Calculations on ScSn3Bi5 (Pm, No. 6) with r²SCAN+rVV10 yield a total magnetic moment per atom of 0.0 μB per atom. With DFT-r2SCAN, we obtain for Cs2LiYF6 (Fm-3m, No. 225) a total magnetic moment per atom of 0.0 μB per atom. Calculations on Fe3Co3Zn2 (Amm2, No. 38) with DFT-r2SCAN yield a total magnetic moment per atom of 1.7 μB per atom. With DFT-r2SCAN, we obtain for MoRh2Cu (P4/mmm) a total magnetic moment per atom of 0.0 μB per atom. With DFT-r2SCAN, we obtain for Sr2C (P4/mmm, No. 123) a total magnetic moment per atom of 0.2 μB per atom. Calculations on NiPd2F6 (Pbca) with r²SCAN+U+rVV10 yield a total magnetic moment per atom of 0.0 μB per atom. With r²SCAN+rVV10, we obtain for BiSbSe4 (Cm, No. 8) a total magnetic moment per atom of 0.0 μB per atom. With DFT-r2SCAN, we obtain for RbAgSnBi2 (I4mm, No. 107) a total magnetic moment per atom of 0.0 μB per atom. Calculations on Sc2TiO5 (Cm) with DFT-r2SCAN yield a total magnetic moment per atom of 0.0 μB per atom. With DFT-HSE06, we obtain for Bi4Tc3O12 (Aea2, No. 41) a total magnetic moment per atom of 0.0 μB per atom. Calculations on 4H-niobium diselenide (P-6m2, No. 187) with r²SCAN+rVV10 (remark: the magnetic order is undecided) yield a total magnetic moment per atom of 0.3 μB per atom. Calculations on Ba2CaMnSe4 (P4/mmm, No. 123) with DFT-r2SCAN yield a total magnetic moment per atom of 0.0 μB per atom. Calculations on Mg2MnNi2Ga (C2, No. 5) with DFT-r2SCAN yield a total magnetic moment per atom of 0.0 μB per atom. Calculations on FePd2Be3 (P4/mmm, No. 123) with DFT-r2SCAN (remark: the magnetic order is undecided) yield a total magnetic moment per atom of 0.4 μB per atom. Calculations on Cu2Mn3GaO8 (P43212, No. 96) with r²SCAN+rVV10 (remark: the magnetic order is undecided) yield a total magnetic moment per atom of 0.0 μB per atom. With DFT-r2SCAN, we obtain for V2CuSn (P4/nmm, No. 129) a total magnetic moment per atom of 0.0 μB per atom. With DFT-r2SCAN, we obtain for VPdAu (C2/c, No. 15) a total magnetic moment per atom of 0.0 μB per atom. Calculations on LaW2N3 (I-4m2, No. 119) with DFT-r2SCAN yield a total magnetic moment per atom of 0.0 μB per atom. Calculations on AuGaSiO5 (P1, No. 1) with DFT-r2SCAN yield a total magnetic moment per atom of 0.0 μB per atom. With DFT-r2SCAN, we obtain for MgNb2O4 (P-31m, No. 162) a total magnetic moment per atom of 0.0 μB per atom. With DFT-r2SCAN, we obtain for aluminum phosphate (I4/m, No. 87) a total magnetic moment per atom of 0.0 μB per atom. Calculations on SrSiN2 (I-42d, No. 122) with DFT-r2SCAN yield a total magnetic moment per atom of 0.0 μB per atom. With DFT-r2SCAN, we obtain for AlNbO3 (C2/m) a total magnetic moment per atom of 0.0 μB per atom. Calculations on Ga3P4 (C2, No. 5) with r²SCAN+rVV10 yield a total magnetic moment per atom of 0.0 μB per atom.